r²SCAN+rVV10 shifted to the HSE06 gap run on C18H10BF2N3 in P-1 finished: refractive index at 589 nm for light polarized almost perpendicular to the bc plane = 1.59, real part of the refractive index at 589 nm with the electric field 17° off the b axis = 2.32, principal refractive index at 589 nm (axis inclined 26° to c) = 4.54
r²SCAN shifted to the HSE06 gap run on LiMgPS4 in I-4 finished: real part of the refractive index at 589 nm with the electric field perpendicular to c = 2.11, refractive index n_c at 589 nm = 2.05
r²SCAN+rVV10 shifted to the HSE06 gap run on NaTl3Be2Cl8 in P-3m1 finished: real part of the refractive index at 589 nm with the electric field perpendicular to c = 1.91, refractive index n_c at 589 nm = 1.95
r²SCAN+rVV10 shifted to the HSE06 gap run on Mg2CdSeS2 in Cmc21 finished: refractive index along the a axis at 589 nm = 2.20, refractive index n_b at 589 nm = 2.21, refractive index n_c at 589 nm = 2.22